According to HISS, Ti2Si3 (space group Fmmm) has a DOS within ~0.4 eV of EF of 0.233 states/eV per atom. At the PET-OMAD-S (machine-learned potential) level, In2Al2GaP4As (space group #44) shows a B0 of 71 GPa. At the r2SCAN level, Rb2CaZn2Se2S2 (space group #8) (remark: doubtful) shows a harmonic mean of the directional hole effective masses of 0.887 m_e. According to rev-vdW-DF2, Sn4Zn4Te5Se3 (space group #35) has a volume of 29.6 Å³ per atom. According to HISS, GdAlF6 (space group Fm-3m) has a calculated Eg of 10.53 eV. At the HSE06 level, a neutral Sb antisite on the P site in B4PAs2Sb (space group #160) (32-atom supercell) shows a calculated width of the largest electronic gap close to EF of 1.213 eV and a calculated HOMO-LUMO gap of 1.213 eV. According to r2SCAN, the (001) facet of Mg3MoN3 (space group #63) (slab thickness = 11.1 Å) has a work function Φ of 3.33 eV. According to MACE-MPA-0 (machine-learned potential), Co3PtCu5 (space group #42) has a polycrystalline shear modulus in the Voigt-Reuss-Hill approximation of 64.15 GPa, a VRH Young's modulus of 169.4 GPa, a maximum zone-centre phonon frequency ω_max of the modelled cell of 228.1 cm-1, a ΔH_mix relative to Co4Cu5 (I4/mmm) and Pt4Cu5 (I4/mmm) of -13.93 meV/atom, a polycrystalline Poisson's ratio ν (Hill average) of 0.320 and an aggregate compressional wave velocity VP of 4.801 km/s. According to HSE06, the (11-20) facet of TiSi2C3 (space group #156) (slab thickness = 7.8 Å) (remark: doubtful: it includes the strain energy of another functional's geometry) has a γ_surf of 2.39 J/m2. According to WC, the (001) facet of YWN3 (space group #63) (slab thickness = 12.0 Å) (remark: doubtful: it includes the strain energy of another functional's geometry) has a γ_surf of 1.30 J/m2. At the PBEsol level, a neutral Y antisite on the In site in YNi4In (space group #216) (24 atoms per supercell, pure elements as reference) shows a ΔEf of -0.19 eV. At the HISS level, the (100) facet of FePt2Ni8 (space group #12) (slab thickness = 18.5 Å) shows a calculated Eg of 0.00 eV.